First-principles data

crystal  symmetry  case  functional  result  measured
brannerite-type O6ThTi2  -  -  r2SCAN+rVV10  wavenumber of the softest optical phonon 115 1/cm; maximum phonon frequency ω_max at Γ (with NAC) 822 1/cm; total bandwidth of hyperbolic dispersion 442 1/cm  -
NNaO3  R32  -  r2SCAN, of the electrons alone  RI 1.478; birefringence δ 0.214  NNaO3 (R-3c): size of the birefringence = 0.25 (single crystal, green light, optically negative); NNaO3 (nitratine, R-3c): refractive index = 1.5 (at 589 nm, mean refractive index)
AgCl3Cs  I4/mmm  -  vdW-DF3-opt2  net magnetic moment μ 0.0 Bohr magnetons per atom  -
Cl6K2Ni  Fm-3m  start: r²SCAN  derived from G0W0 from r2SCAN  computed G0W0 bandgap mismatch relative to a target of 2.3 eV 0.04 eV  -
NiMnO2  R-3m  -  a learned potential, quasi-harmonic to first order, on a structure that the potential relaxed and DFT didn't  average linear thermal expansion coefficient at 300 K (machine-learning potential) 10.4 ×10⁻⁶ K⁻¹; mean linear thermal expansion coefficient from 300 to 1000 K predicted by a machine-learning potential 11.9 ×10⁻⁶ K⁻¹; MLIP-predicted mode-averaged Gruneisen parameter at T = 300 K 1.64; thermal pressure coefficient αK_T at 300 K (MLIP) 5.69 MPa/K; a-axis CTE at 300 K (MLIP) 10.2 ×10⁻⁶ K⁻¹; linear thermal expansion coefficient along the b axis at 300 K from a machine-learned potential 10.2 ×10⁻⁶ K⁻¹  -
Au4Li3Sn  Im-3m  -  GGA-PBEsol  net magnetic moment μ 0.0 Bohr magnetons per atom  -
Ag6O  P-3m1  -  r2SCAN+rVV10  crystallographic density Dx 10.09 g/cm^3; energy relative to the most stable decomposition products 75 meV atom⁻¹; cohesive energy (E_coh) 3.13 eV/atom; DOS at the Fermi level 0.37 per eV per atom  -
NaSn2Br5  P21/m  -  r2SCAN+rVV10 with independent particles and HSE06's gap, at 589 nm  double refraction at 589 nm (if that is longer than the direct-gap wavelength) 0.116; index of refraction at λ = 589 nm (if hν is below the direct bandgap) 2.25  -
HLa3Pb  Pm-3m  -  r²SCAN  max. atomic moment 0.15 μ_B; saturation magnetic polarisation Js 0.15 T; Fermi-level spin polarization magnitude 51 %  -
Ge3PdSr  I4mm  -  r²SCAN  frequency of the highest optical mode at q = 0 neglecting LO–TO splitting 218 1/cm; wavenumber of the softest optical phonon 96 1/cm; in-phase vibration frequency of Sr and its periodic replicas 106 1/cm  -
PtTe  R-3m  -  GGA-PBEsol  clean-limit coherence length 2086 nm; product λ⟨ω²⟩ of EPC constant and mean square phonon frequency 69 meV²; London penetration depth λL in the clean limit 38 nm; Allen–Dynes logarithmic average frequency 9.2 meV  -
AsCuNa2  Cmcm  -  r2SCAN+rVV10  crystallographic density Dx 3.76 g/cm^3; cohesive energy (E_coh) 2.81 eV/atom  -
SmCu2Ge2  I4/mmm  -  r²SCAN  crystallographic density Dx 8.21 g/cm^3; energy relative to the most stable decomposition products -87 meV atom⁻¹; DOS at the Fermi level 0.24 per eV per atom  -
rock salt PZr  -  -  r2SCAN, from the optical spectrum  free-carrier plasma frequency ωp 6.69 eV  -
NaLiS  P4/nmm  -  vdW-DF3-opt2  ΔHf -1.3 eV/atom  -
PbTe  R-3m  -  r²SCAN  crystallographic density Dx 7.08 g/cm^3; energy relative to the most stable decomposition products 168 meV atom⁻¹; cohesive energy (E_coh) 2.88 eV/atom  PbTe (Fm-3m): cohesive energy = 465 kJ/mol (heats of formation); PbTe (altaite, Fm-3m): density = 8.164 g/cm³ (293 K)
H6RhSr2  Fm-3m  element: H  r²SCAN  E_bind (least tightly bound H atom) 0.54 eV; decrease in cell volume on removing the least strongly bound H atom -0.7 Å^3; change in total magnetic moment of the cell on removing one H atom 0.00 μ_B  -
antiperovskite BrNa3O  -  -  HSE06  computed band gap 3.4 eV  -
B2Co2Th  I4/mmm  -  r²SCAN  crystallographic density Dx 9.80 g/cm^3; energy relative to the most stable decomposition products -57 meV atom⁻¹; cohesive energy (E_coh) 6.03 eV/atom; DOS at the Fermi level 0.33 per eV per atom  -
MgTaC2  R-3m  -  r²SCAN  volume 12 Å^3/atom  -
ordered Na0.5Li1.5S  P2_1/m  -  Pollmann-Büttner model on r2SCAN+rVV10, with the ions' screening  direct exciton binding energy including phonon screening 0.0791 eV; phonon-screened direct exciton radius 9.2 angstrom  -
Ba3N3Tl  P6_3/m  -  r²SCAN  ΔHf -0.3 eV/atom  -
Bi2CsRbSn2  P-6m2  -  r2SCAN+rVV10  volume 41 Å^3/atom  -
Ga2Mg  P-62m  -  GGA-PBEsol  net magnetic moment μ 0.0 Bohr magnetons per atom  -